DFT (r2SCAN) gives Br6GaSb [R-3] a cell volume per atom of 29.5 Å³/atom.